DFT results

otherwise hydrogen-terminated Ge(001) 2x1 surface, reaction SiH2Cl2(g) → SiH2Cl* + Cl* (dissociative adsorption) at the two atoms of one dimer (bare Ge and bare Ge), 2.56 nm² cell; rev-vdW-DF2//r²SCAN+rVV10 (remark: not checked against measurements); E_ads before reaction (negative = bound) -0.40 eV; reaction energy from separated reactants to product -1.28 eV
H-covered Si(001)-2×1 with unrebonded SB steps, reaction Cl(g) + H* → HCl(g) (abstraction by a radical) at a surface Si atom at a step's edge, 4.73 nm² cell; HSE06-D3(BJ)//r²SCAN+rVV10 with a ωB97M-V cluster correction (remark: not checked against measurements; an electron probably moves on adsorption; other bonds change too; the surface has already gained unpaired spins); E_ads before reaction (negative = bound) -1.81 eV
α-cristobalite SiO2(101) surface with a single-silanol density of 4.9 nm⁻², reaction O-AlMe2* + O → O-AlMe(CH2)* + OH (hydrogen abstraction by a radical; following O-H* + AlMe3 → O-AlMe2* + CH4; the grafted Al is bonded to one O and one OH of the surface), 1.63 nm² cell; HSE06-D3(BJ)//r²SCAN+rVV10 (remark: not checked against measurements); E_ads before reaction (negative = bound) -0.28 eV; reaction energy after desorption of the gaseous product, relative to the separated reactants -0.14 eV; reaction energy from separated reactants to adsorbed products, before desorption -0.48 eV; product desorption energy 0.33 eV
a-Si3N4 slab carrying 4.3 F and 4.3 NH per nm² of surface, etch step (*N)SiF3 + H(g) → *N• + SiHF3(g) (H• breaking the last Si-N back bond, from the Si side; once the site has reacted with 2 HF), at a site with one Si that starts bonded to F at 1.57, F at 1.58, F at 1.58 and N at 1.67 Å, whose 1.67 Å bond breaks, 1.16 nm² cell; r²SCAN+rVV10 (remark: not checked against measurements; one patch of a glass that a learned potential made; one site of one small amorphous model; the surface is metastable, as it has a lower form); adsorption energy E_ads before reaction (negative = exothermic) -0.03 eV
otherwise H-covered Si(111), reaction SiH2Cl2(g) → SiHCl2* + H* (dissociative adsorption) at two neighbouring top atoms (bare Si and bare Si), 1.15 nm² cell; RPBE//r²SCAN+rVV10 (remark: not checked against measurements); E_ads before reaction (negative = bound) 0.16 eV; reaction energy from separated reactants to product -1.86 eV
bare GaN(10-10), etch step Cl2(g) → Cl (on 1 Ga and 1 N) + Cl (on 1 Ga) (Cl2 breaking its Cl-Cl bond), 0.99 nm² cell; rev-vdW-DF2//r²SCAN+rVV10 (remark: not checked against measurements); E_ads before reaction (negative = bound) -0.83 eV; reaction energy relative to the separated reactants -2.16 eV
Si0.5Ge0.5(100)-2×1 with one H saturating the dangling bond of each dimer atom, etch step (*GeH)(*Si)2SiH + HF(g) → (*GeH)(*Si)SiHF + *SiH (HF breaking the Si-Si back bond), at the Si that starts bonded to H at 1.49, Si at 2.35, Si at 2.36 and Ge at 2.46 Å, whose 2.36 Å bond breaks, 1.22 nm² cell; RPBE//r²SCAN+rVV10 (remark: not checked against measurements; one random arrangement of the alloy); adsorption energy E_ads before reaction (negative = exothermic) 0.02 eV; product energy relative to the separated reactants -0.21 eV
GaAs(100)-(2×2), ending in As dimers with one H each, etch step *AsH + HBr(g) → Br (on 2 Ga) + *AsH-H (HBr splitting its H-Br bond), 1.28 nm² cell; HSE06-D3(BJ)//r²SCAN+rVV10 (remark: not checked against measurements); E_ads before reaction (negative = bound) -0.46 eV; reaction energy relative to the separated reactants -0.84 eV
amorphous InGaZnO4 with 6.9 OH/nm², reaction O-Ti(OiPr)3* + H2O → O-Ti(OH)(OiPr)2* + iPrOH (co-reactant's ligand exchange; following O-H* + Ti(OiPr)4 → O-Ti(OiPr)3* + iPrOH; the grafted Ti is bonded to one O and one OH of the surface), 1.16 nm² cell; RPBE//r²SCAN+rVV10 (remark: not checked against measurements; one patch of a glass that a learned potential made); E_ads before reaction (negative = bound) -0.58 eV; reaction energy after desorption of the gaseous product, relative to the separated reactants -0.62 eV; reaction energy ΔE, separated reactants → separated products, at the most favorable site found -0.44 eV; reaction energy from separated reactants to adsorbed products, before desorption -0.59 eV; product desorption energy -0.03 eV
otherwise H-covered (11-20) surface of 4H-SiC, reaction SiCl4(g) → SiCl3* + Cl* (dissociative adsorption; SiCl3 goes to the C atom and Cl to the Si atom) at two bonded surface atoms (bare Si and bare C), 1.07 nm² cell; RPBE//r²SCAN+rVV10 (remark: not checked against measurements); E_ads before reaction (negative = bound) 0.28 eV; reaction energy from separated reactants to product -0.04 eV
HfO2(-111) (monoclinic, chlorinated surface, 9.2 Cl/nm²), ligand transfer Cl* + Sn(acac)2 → acac* + SnCl(acac), which hands acac to a top Hf atom (originally bonded to 4 O and 3 Cl), 1.31 nm² cell; HSE06-D3(BJ)//r²SCAN+rVV10 (remark: not checked against measurements; includes the strain of a crowded layer); E_ads before reaction (negative = bound) -0.95 eV
fluorinated (-111) surface of monoclinic ZrO2 with 18.0 F atoms per nm², ligand transfer F* + SiCl4 → Cl* + SiFCl3, which hands Cl to a top Zr atom (originally bonded to 5 F and 3 O), 1.33 nm² cell; RPBE//r²SCAN+rVV10 (remark: not checked against measurements; the starting site has a lower form; the surface is metastable, as it has a lower form); E_ads before reaction (negative = bound) 0.32 eV; ΔE_r from isolated reactants to desorbed products 0.09 eV; reaction energy from the separated reactants to the adsorbed products, before desorption 1.63 eV
uncovered Ti(0001) surface, reaction MoCl5 → MoCl4* + Cl* (dissociative adsorption), 1.19 nm² cell; r²SCAN+rVV10 (remark: not checked against measurements; r2SCAN+rVV10's magnetism here may be an artefact); E_ads before reaction (negative = bound) -8.86 eV; reaction energy from separated reactants to product -10.76 eV